PBE0-D3(BJ)//ωB97X-D3(BJ) predicts that the vapor-phase protonolysis MeCpPtMe3 + CH3CH2OH → Pt(CH3CH2O)(CH3)3 + MeCpH (MeCpH: 1-methylcyclopentadiene) (remark: the same calculation in ωB97M-V missed its lab check on transition metals' reaction enthalpies) has a ΔH_rxn at 298 K of 144.5 kJ mol⁻¹.
CCSD(T)//ωB97X-D3(BJ) gives the gas-phase silylation YCl3 + SiH2Cl2 → Y(SiHCl2)Cl2 + HCl (remark: not checked against measurements; a species has a lower isomer; an atom bridges the metal and another atom in the product) a ΔH_rxn at 298 K of 154.6 kJ mol⁻¹.
ωB97M-V//ωB97X-D3(BJ) gives the vapor-phase ligand metathesis of MoF6 with In(CH3)3 giving Mo(CH3)F5 and In(CH3)2F (remark: not checked against measurements) a ΔH_rxn at 298 K of 2.0 kJ mol⁻¹, a Δ_rG(100 °C, 1 bar) of 0.1 kJ mol⁻¹, a Δ_rG(200 °C, 1 bar) of -0.7 kJ mol⁻¹, a Δ_rG(300 °C, 1 bar) of -1.6 kJ mol⁻¹ and a Δ_rG(400 °C, 1 bar) of -2.6 kJ mol⁻¹.
ωB97M-V//ωB97X-D3(BJ) gives the vapor-phase ligand metathesis of Rh(C2H5)Cl2 with Zn(C2H5)2 giving Rh(C2H5)2Cl and Zn(C2H5)Cl (remark: not checked against measurements; a ground state's spin is unsure) a ΔH_rxn at 298 K of -137.7 kJ mol⁻¹, a Δ_rG(100 °C, 1 bar) of -132.6 kJ mol⁻¹, a Δ_rG(200 °C, 1 bar) of -131.3 kJ mol⁻¹, a Δ_rG(300 °C, 1 bar) of -129.9 kJ mol⁻¹ and a Δ_rG(400 °C, 1 bar) of -128.6 kJ mol⁻¹.
ωB97M-V//ωB97X-D3(BJ) predicts that the gas-phase abstraction Al(CH3)2Cl + NH2 → Al(CH2)(CH3)Cl + NH3 has a ΔH_rxn at 298 K of -33.2 kJ mol⁻¹, a Δ_rG(100 °C, 1 bar) of -32.5 kJ mol⁻¹, a Δ_rG(200 °C, 1 bar) of -32.8 kJ mol⁻¹, a Δ_rG(300 °C, 1 bar) of -33.1 kJ mol⁻¹ and a Δ_rG(400 °C, 1 bar) of -33.5 kJ mol⁻¹.
PBE0-D3(BJ)//ωB97X-D3(BJ) predicts that the homogeneous gas-phase protolytic reaction between Mo(CH2CHCH2)4 and HCl producing Mo(CH2CHCH2)3Cl and CH3CHCH2 (remark: the same calculation in ωB97M-V missed its lab check on transition metals' reaction enthalpies) has a ΔH_rxn at 298 K of -64.2 kJ mol⁻¹.
CCSD(T)//ωB97X-D3(BJ) gives the homogeneous gas-phase protolytic reaction between SiCl4 and HBr producing SiBrCl3 and HCl a ΔH_rxn at 298 K of 6.1 kJ mol⁻¹.
ωB97M-V//ωB97X-D3(BJ) predicts that the gas-phase protolysis TaH3Cp2 + CH3CH2OH → TaH2(CH3CH2O)Cp2 + H2 (remark: this method missed its lab check on transition metals' reaction enthalpies) has a ΔH_rxn at 298 K of -19.6 kJ mol⁻¹, a Δ_rG(100 °C, 1 bar) of -2.2 kJ mol⁻¹, a Δ_rG(200 °C, 1 bar) of 2.9 kJ mol⁻¹, a Δ_rG(300 °C, 1 bar) of 7.7 kJ mol⁻¹ and a Δ_rG(400 °C, 1 bar) of 12.4 kJ mol⁻¹.